Relaxed structures from a DFT study of the gas-phase protolysis Sc(Me-amd)3 + HCl → Sc(Me-amd)2Cl + HMe-amd; HMe-amd: N,N'-dimethylacetamidine, Me-amd: N,N'-dimethylacetamidinate

They can include metastable forms and fragments. Learned potentials proposed many of the starting structures.

A free molecule (8 C, 1 Cl, 18 H, 4 N and 1 Sc atoms, singlet), relaxed in ωB97X-D3(BJ):
32
pbc="F F F"
Sc 0.415 0.152 0.669
C 2.359 -2.079 -1.058
H 3.434 -1.994 -0.816
H 2.276 -2.396 -2.114
H 1.948 -2.892 -0.442
N 1.624 -0.865 -0.788
C 1.931 0.287 -1.384
C 3.041 0.386 -2.398
H 3.083 1.372 -2.875
H 2.913 -0.383 -3.174
H 4.006 0.193 -1.903
N 1.197 1.316 -0.975
C 1.408 2.665 -1.448
H 0.691 3.332 -0.947
H 1.238 2.764 -2.535
H 2.42 3.046 -1.222
C -2.426 2.068 0.842
H -3.33 1.981 0.212
H -2.745 2.34 1.865
H -1.839 2.911 0.45
N -1.608 0.877 0.807
C -2.042 -0.311 1.22
C -3.422 -0.566 1.769
H -3.347 -0.84 2.833
H -4.076 0.309 1.677
H -3.885 -1.415 1.245
N -1.13 -1.277 1.135
C -1.401 -2.619 1.597
H -0.504 -3.238 1.448
H -1.653 -2.659 2.672
H -2.226 -3.099 1.039
Cl 1.649 0.634 2.597

The products' complex (12 C, 1 Cl, 28 H, 6 N and 1 Sc atoms, singlet), relaxed in ωB97X-D3(BJ):
48
pbc="F F F"
Sc 0.314 -0.132 0.187
C -1.409 -2.075 2.356
H -0.876 -2.039 3.324
H -1.027 -2.949 1.808
H -2.48 -2.251 2.566
N -1.195 -0.899 1.541
C -1.384 0.33 2.013
C -1.838 0.617 3.423
H -2.435 1.538 3.467
H -2.427 -0.211 3.837
H -0.952 0.762 4.062
N -1.04 1.289 1.161
C -0.93 2.662 1.599
H -0.217 2.79 2.435
H -1.902 3.089 1.911
H -0.559 3.275 0.764
C 2.659 1.407 -1.72
H 3.242 0.552 -2.111
H 1.901 1.655 -2.478
H 3.338 2.276 -1.644
N 1.991 1.113 -0.47
C 2.68 0.663 0.578
C 4.177 0.485 0.564
H 4.403 -0.525 0.185
H 4.668 1.215 -0.092
H 4.6 0.57 1.574
N 1.919 0.275 1.594
C 2.478 -0.446 2.716
H 3.201 0.161 3.293
H 1.663 -0.719 3.403
H 2.979 -1.384 2.414
C -1.93 -3.061 -3.012
H -1.531 -4.007 -2.622
H -1.746 -3.042 -4.099
H -3.018 -3.058 -2.834
N -1.257 -1.984 -2.314
C -1.447 -0.665 -2.493
C -2.448 -0.218 -3.529
H -2.993 -1.053 -3.982
H -1.931 0.335 -4.328
H -3.173 0.471 -3.073
N -0.77 0.184 -1.778
C -0.97 1.61 -2.011
H -0.244 2.17 -1.407
H -0.812 1.89 -3.067
H -1.976 1.942 -1.704
Cl 1.212 -2.366 -0.334
H -0.509 -2.243 -1.672

The products' complex (12 C, 1 Cl, 28 H, 6 N and 1 Sc atoms, singlet), relaxed in ωB97X-D3(BJ):
48
pbc="F F F"
Sc 0.354 0.164 0.015
C -0.822 3.293 0.536
H -1.823 3.734 0.697
H -0.512 3.531 -0.492
H -0.115 3.804 1.216
N -0.824 1.855 0.688
C -0.976 1.269 1.872
C -1.17 2.032 3.16
H -1.818 1.478 3.852
H -0.192 2.16 3.652
H -1.6 3.026 2.985
N -0.845 -0.052 1.837
C -0.722 -0.814 3.059
H -1.636 -0.773 3.68
H 0.13 -0.488 3.684
H -0.55 -1.87 2.804
C 2.238 -2.568 -0.682
H 2.885 -3.28 -0.137
H 1.342 -3.122 -0.998
H 2.77 -2.259 -1.601
N 1.831 -1.449 0.14
C 2.722 -0.543 0.542
C 4.194 -0.647 0.235
H 4.798 -0.112 0.978
H 4.525 -1.693 0.189
H 4.377 -0.186 -0.75
N 2.182 0.514 1.136
C 2.969 1.69 1.435
H 3.445 2.126 0.538
H 2.306 2.46 1.858
H 3.758 1.492 2.184
C -1.384 -2.363 -0.276
H -0.551 -2.502 0.426
H -1.46 -3.279 -0.886
H -2.301 -2.251 0.327
N -1.113 -1.177 -1.083
C -1.883 -0.892 -2.09
C -3.104 -1.689 -2.481
H -3.378 -2.422 -1.717
H -2.917 -2.22 -3.428
H -3.958 -1.017 -2.643
N -1.601 0.174 -2.862
C -2.37 0.612 -4.008
H -1.84 1.457 -4.465
H -2.471 -0.177 -4.772
H -3.379 0.958 -3.727
Cl 1.221 1.354 -1.959
H -0.729 0.662 -2.663
